{"formula": "hexagonal magnesium diboride", "case": "substitutional Sn on the Mg site, 1 in 24", "xc": "vdW-DF-cx", "electronic density of states near the Fermi level (within about 0.4 eV) [states/eV per atom]": 0.221}
{"formula": "trigonal ZrPt3Se5Te3", "sg": "P3m1", "xc": "r2SCAN+rVV10", "electronic density of states near the Fermi level (within about 0.4 eV) [states/eV per atom]": 0.316}
{"formula": "orthorhombic YMnGe", "sg": "Pnma", "xc": "r2SCAN+rVV10", "electronic density of states near the Fermi level (within about 0.4 eV) [states/eV per atom]": 0.619, "highest spin moment of any atom [Bohr magnetons]": 3.931}
{"formula": "tetragonal NpAsTe", "sg": "P4/nmm", "xc": "LDA", "electronic density of states near the Fermi level (within about 0.4 eV) [states/eV per atom]": 2.308, "near-EF spin polarization [%]": 89.86, "highest spin moment of any atom [Bohr magnetons]": 3.331}
{"formula": "monoclinic Au5In", "sg": "P2/m", "xc": "r2SCAN+D4", "electronic density of states near the Fermi level (within about 0.4 eV) [states/eV per atom]": 0.292}
{"formula": "hexagonal Ti2RhGa3", "sg": "P6_3/mmc", "case": "substitutional Si on the Ga site (11-fold site), 1 in 18", "xc": "HSE06", "electronic density of states near the Fermi level (within about 0.4 eV) [states/eV per atom]": 0.384}
{"formula": "Y2Rh3Au", "sg": "R-3m", "case": "neutral Y-on-Au antisite, 24-atom cell", "xc": "r2SCAN", "electronic density of states near the Fermi level (within about 0.4 eV) [states/eV per atom]": 0.725}
{"formula": "trigonal Sc3MnAl3Si2", "sg": "P31m", "case": "substitutional Sb on the Si site, 1 in 6", "xc": "LDA", "remark": "not the ground state", "electronic density of states near the Fermi level (within about 0.4 eV) [states/eV per atom]": 0.557, "near-EF spin polarization [%]": -40.43, "highest spin moment of any atom [Bohr magnetons]": 2.020}